Computed values

Q: What does BEEF-vdW give for BeZnO2 (I-42d, No. 122)?
A: The energy of formation is -2.09 eV per atom.

Task: estimate the DFT-PBEsol result for In2Ge5 (R-3m).
Answer: energy of formation 0.21 eV per atom